DFT (r2SCAN) gives ordered In0.75Ga0.25N (Cm, no. 8) an elastic constant (C44) of 62.3 GPa, an elastic constant (C55) of 72.2 GPa, an elastic constant (C66) of 58.3 GPa, an elastic constant (C15) of 14.7 GPa, an elastic constant (C25) of -7.6 GPa and an elastic constant (C35) of -5.4 GPa.
DFT (r2SCAN) predicts that Hf2TiPt4Sb4 (I-42m, no. 121) has an elastic constant (C11) of 185 GPa, an elastic constant (C12) of 103 GPa, an elastic constant (C13) of 100 GPa, an elastic constant (C33) of 189 GPa, an elastic constant (C44) of 59.9 GPa and an elastic constant (C66) of 66.6 GPa.
DFT (r2SCAN) gives Na5Dy4Si4O16F (I-4) an elastic constant (C11) of 187 GPa, an elastic constant (C12) of 87.2 GPa, an elastic constant (C13) of 76.6 GPa, an elastic constant (C33) of 223 GPa, an elastic constant (C44) of 56.5 GPa and an elastic constant (C66) of 50.3 GPa.
DFT (r2SCAN) predicts that half-Heusler TiNiSn (F-43m, no. 216) has an elastic constant (C11) of 247 GPa, an elastic constant (C12) of 82.7 GPa and an elastic constant (C44) of 73.1 GPa.
DFT (r2SCAN) predicts that βII-Li2ZnSiO4 has an elastic constant (C44) of 45.6 GPa, an elastic constant (C55) of 50.2 GPa and an elastic constant (C66) of 45.1 GPa.
DFT (r2SCAN) gives Cu2ZnGeTeS3 (Cm, no. 8) an elastic constant (C44) of 45.7 GPa, an elastic constant (C55) of 45.5 GPa, an elastic constant (C66) of 20.5 GPa, an elastic constant (C15) of -0.4 GPa, an elastic constant (C25) of -0.6 GPa and an elastic constant (C35) of 0.4 GPa.
DFT (r2SCAN) predicts that hilgenstockite (Ca4O(PO4)2) has an elastic constant (C46) of 1.5 GPa.
r2SCAN+rVV10 and r2SCAN predicts that HgAl2Te4 (I-4) has an elastic constant (C11) of 49.2 GPa, an elastic constant (C12) of 21.7 GPa, an elastic constant (C13) of 28.3 GPa, an elastic constant (C33) of 49.3 GPa, an elastic constant (C44) of 26.7 GPa and an elastic constant (C66) of 23.2 GPa.
r2SCAN+rVV10 and r2SCAN predicts that tetragonal Ag2HgI4 has an elastic constant (C16) of 0.3 GPa.
r2SCAN+rVV10 and r2SCAN predicts that delta-ZnCl2 has an elastic constant (C11) of 32.7 GPa, an elastic constant (C12) of 13.2 GPa, an elastic constant (C13) of 7.2 GPa, an elastic constant (C22) of 20.4 GPa, an elastic constant (C23) of 7.6 GPa and an elastic constant (C33) of 37.1 GPa.
r2SCAN+U and HSE06 gives MnHfSnO6 (P42nm, no. 102) an elastic constant (C11) of 284 GPa, an elastic constant (C12) of 193 GPa, an elastic constant (C13) of 152 GPa, an elastic constant (C33) of 449 GPa, an elastic constant (C44) of 111 GPa and an elastic constant (C66) of 215 GPa.
DFT (r2SCAN) gives Ag3PtF7 (Cm, no. 8) an elastic constant (C46) of -3.6 GPa.
DFT (r2SCAN) predicts that 2H-Ge0.5Si0.5 has an elastic constant (C11) of 180 GPa, an elastic constant (C12) of 44.5 GPa, an elastic constant (C13) of 26.5 GPa, an elastic constant (C33) of 205 GPa and an elastic constant (C44) of 50.9 GPa.
r2SCAN+U and HSE06 predicts that CaYMo2O8 (I-4) has an elastic constant (C16) of 28.8 GPa.
DFT (r2SCAN) predicts that NaSbP2S6 (P21, no. 4) has an elastic constant (C46) of 1.6 GPa.
r2SCAN+rVV10 and HSE06 gives C4H6CuO5 (Pmn21, no. 31) an elastic constant (C44) of 14.7 GPa, an elastic constant (C55) of 16.2 GPa and an elastic constant (C66) of 10.9 GPa.
r2SCAN+rVV10 and r2SCAN predicts that wurtz-stannite Ag2CdSnS4 has an elastic constant (C11) of 76.4 GPa, an elastic constant (C12) of 48.1 GPa, an elastic constant (C13) of 44.1 GPa, an elastic constant (C22) of 75.6 GPa, an elastic constant (C23) of 51.1 GPa and an elastic constant (C33) of 95.2 GPa.
DFT (r2SCAN) gives Al5O3N3 (Pmm2, no. 25) an elastic constant (C44) of 54.2 GPa, an elastic constant (C55) of 137 GPa and an elastic constant (C66) of 27.3 GPa.
DFT (r2SCAN) gives AgInSiS4 (I-4, no. 82) an elastic constant (C11) of 52.9 GPa, an elastic constant (C12) of 22.3 GPa, an elastic constant (C13) of 34.9 GPa, an elastic constant (C33) of 52.0 GPa, an elastic constant (C44) of 20.9 GPa and an elastic constant (C66) of 16.4 GPa.
DFT (r2SCAN) gives Sr2Al2SiO7 (P21, no. 4) an elastic constant (C11) of 162 GPa, an elastic constant (C12) of 61.9 GPa, an elastic constant (C13) of 60.8 GPa, an elastic constant (C22) of 200 GPa, an elastic constant (C23) of 77.2 GPa and an elastic constant (C33) of 198 GPa.
r2SCAN+rVV10 and r2SCAN predicts that ordered WSe0.5S1.5 (Pm, no. 6) has an elastic constant (C11) of 241 GPa, an elastic constant (C12) of 54.7 GPa, an elastic constant (C13) of 12.8 GPa, an elastic constant (C22) of 242 GPa, an elastic constant (C23) of 12.3 GPa and an elastic constant (C33) of 43.6 GPa.
DFT (r2SCAN) predicts that ordered ZnSe0.2S0.8 (I-4m2, no. 119) has an elastic constant (C11) of 131 GPa, an elastic constant (C12) of 34.7 GPa, an elastic constant (C13) of 61.8 GPa, an elastic constant (C33) of 103 GPa, an elastic constant (C44) of 47.7 GPa and an elastic constant (C66) of 21.2 GPa.
r2SCAN+rVV10 and r2SCAN gives TlAgTeO3 (Iba2, no. 45) an elastic constant (C11) of 51.1 GPa, an elastic constant (C12) of 23.2 GPa, an elastic constant (C13) of 22.6 GPa, an elastic constant (C22) of 62.3 GPa, an elastic constant (C23) of 21.1 GPa and an elastic constant (C33) of 44.3 GPa.
DFT (r2SCAN) gives RbVO2(SO4)·3H2O (P21) an elastic constant (C46) of -1.8 GPa.